DFT results

Compound	Case	Functional	Remark	Vertical electron affinity [eV]	Adiabatic electron affinity (AEA) [eV]	First VDE of the corresponding monoanion [eV]
gaseous Cr(CO)4(NH3)	name: amminetetracarbonylchromium	r2SCAN-D4//ωB97X-D3(BJ)	not checked against measurements	1.10	1.40	1.64